Task: estimate the r2SCAN result for CuAu-type copper indium sulfide.
Answer: magnetization M 0.00 μB per atom

Task: estimate the r2SCAN result for Ti2Fe2C (Fd-3m).
Answer: magnetization M 0.79 μB per atom

Q: What does r2SCAN give for Ta3Pt4C (R-3)?
A: The magnetization M is 0.00 μB per atom.

Task: estimate the r2SCAN+U result for LiCuZnCrO4 (P2/m) (remark: the magnetic order is undecided).
Answer: magnetization M 0.25 μB per atom

Q: What does r2SCAN+rVV10 give for SbS2F6 (P-1)?
A: The magnetization M is 0.00 μB per atom.

Q: What does r2SCAN give for NaCl-type lanthanum monoxide?
A: The magnetization M is 0.00 μB per atom.

Q: What does r2SCAN+rVV10 give for TaPtTe3 (P2_1/c)?
A: The magnetization M is 0.00 μB per atom.

Task: estimate the HSE06 result for Ca2ReO4 (Pbca).
Answer: magnetization M 0.00 μB per atom

Task: estimate the r2SCAN result for Pt2GaB2 (Pmmn).
Answer: magnetization M 0.00 μB per atom

Q: What does r2SCAN give for L12 Mn3Sb (Pm-3m)?
A: The magnetization M is 0.79 μB per atom.

Q: What does r2SCAN+rVV10 give for Ge3Sb4 (R-3m)?
A: The magnetization M is 0.00 μB per atom.

Task: estimate the r2SCAN+rVV10 result for Sc3InSe4 (Pmm2).
Answer: magnetization M 0.00 μB per atom

Q: What does r2SCAN+rVV10 give for Ta2S5 (Immm)?
A: The magnetization M is 0.00 μB per atom.

Task: estimate the r2SCAN+U result for SrAcFeTaO6 (P-1).
Answer: magnetization M 0.00 μB per atom

Q: What does r2SCAN give for LaZr3N5 (P-6m2)?
A: The magnetization M is 0.00 μB per atom.

Q: What does r2SCAN+U give for AlMo2(BO3)3 (P-3c1)?
A: The magnetization M is 0.00 μB per atom.

Task: estimate the r2SCAN result for Sr3N2 (strontium nitride) (R-3c).
Answer: magnetization M 0.00 μB per atom

Q: What does r2SCAN give for BaPoO3 (Imma)?
A: The magnetization M is 0.00 μB per atom.

Task: estimate the r2SCAN+rVV10 result for AgTaSb2S6 (Pmc21).
Answer: magnetization M 0.00 μB per atom

Q: What does r2SCAN+rVV10 give for HfP2Se6 (P-31c)?
A: The magnetization M is 0.00 μB per atom.

Task: estimate the r2SCAN+rVV10 result for C3Sb5As (Cmm2).
Answer: magnetization M 0.00 μB per atom

Task: estimate the r2SCAN+rVV10 result for Sc2Te2Se (Pbcn).
Answer: magnetization M 0.00 μB per atom

Q: What does r2SCAN+rVV10 give for Cu2O(O2)(SeO3) (P-1)?
A: The magnetization M is 0.00 μB per atom.

Task: estimate the r2SCAN result for Ti4Cu8Al3Sn (Pm-3m).
Answer: magnetization M 0.00 μB per atom

Q: What does r2SCAN give for Mn3NiSi4 (R3)?
A: The magnetization M is 0.65 μB per atom.

Q: What does r2SCAN give for Fe4Pt (R-3m)?
A: The magnetization M is 2.43 μB per atom.

Q: What does r2SCAN give for Ga2MoO5 (P2/c)?
A: The magnetization M is 0.00 μB per atom.

Task: estimate the r2SCAN result for Ba2Mn2NiZn4Ge3As2 (I4/mmm).
Answer: magnetization M 0.00 μB per atom

Q: What does PBEsol give for SmS (Fm-3m) (remark: 4f moments left out)?
A: The magnetization M is 0.00 μB per atom.

Task: estimate the r2SCAN+rVV10 result for Sr2SnC3 (Pbam) (remark: the magnetic order is undecided).
Answer: magnetization M 0.03 μB per atom

Q: What does r2SCAN+rVV10 give for WSb2Se5 (P6_3/mmc)?
A: The magnetization M is 0.00 μB per atom.

Q: What does r2SCAN+U give for CuGa2O4 (copper(II) gallate) (Pmma)?
A: The magnetization M is 0.00 μB per atom.